DFT results

With r2SCAN+rVV10, we obtain for wurtzite ZnO with Na on 8.33% of the cation sites and compensating vacancies on 4.17% of the O sites (zero stress, one Zn44Na4O46 special quasirandom structure (SQS)) a theoretical density of 5.330 g/cm3, an effective polar phonon frequency perpendicular to c of 390 cm-1 and an effective polar optical phonon frequency parallel to the c axis of 375 cm-1.